{"compound": "AuSn₃Sb (100) surface", "space_group": "No. 14", "system": "9.6 Å thick", "method": "PBEsol", "work function [eV]": 4.3}
{"compound": "La₂Ni₂Ga (100) surface", "space_group": "No. 127", "system": "3.6 Å thick", "method": "HSE06", "remark": "doubtful", "work function [eV]": 2.4}
{"compound": "NiPS (010) surface", "space_group": "No. 14", "system": "10.9 Å thick", "method": "SOGGA", "work function [eV]": 5.3}
{"compound": "CoO (112̄0) surface", "space_group": "No. 186", "system": "8.6 Å thick", "method": "PBEsol", "remark": "not the ground state", "work function [eV]": 5.1, "experiment": "CoO (Fm-3m): work function = 4.6 eV (photoemission spectroscopy)"}